First-principles data

PBEsol on r2SCAN geometries gives interstitial O at the I2 stacking fault on (0001) in rhenium (P6₃/mmc) (remark: not checked against measurements) a segregation energy (on the lowest site in the fault, negative if bound) of -0.041 eV. RPBE on r2SCAN geometries gives Be on Ta's site at the coherent twin boundary on (112) in tantalum (Im3̄m) (after sliding sideways from the ideal structure) (remark: not checked against measurements; the reference site may not be converged) a segregation energy (on the site nearest the fault plane, negative if bound) of -0.066 eV and a segregation energy (on the lowest site near the fault, negative if bound) of -0.180 eV. RPBE on rescaled rev-vdW-DF2 geometries predicts that a substitutional Co atom in the top layer of Al(111) (remark: the same calculation in rev-vdW-DF2 missed its lab check on pure metals; a lower magnetic state may have been missed; reference state: a lower magnetic state may have been missed) has a segregation energy (from the like site 4.7 Å deep, negative if this site is favored) of 0.27 eV. RPBE on r2SCAN geometries gives Si on Ni's site at the antiphase boundary on (110) in nickel monoaluminide (Pm3̄m) (with a shift of 1/2[1-11], after sliding sideways from the ideal structure) (remark: not checked against measurements) a segregation energy (on the site nearest the fault plane, negative if bound) of -0.667 eV.